DFT results

Calculations on orthorhombic AgMg3Fe2O4(BO3)2 (space group Pbam) with r2SCAN+U yield a largest atom-resolved magnetic moment of 4.01 μB, a Js of 0.00 T and a min(E_non-FM) − EFM of -6 meV per magnetic atom. With r2SCAN+U, we obtain for hexagonal CoHfO3 (space group P6_3cm) (remark: the magnetic order is undecided) a largest atom-resolved magnetic moment of 2.53 μB, a Js of 0.20 T and a min(E_non-FM) − EFM of -35 meV per magnetic atom.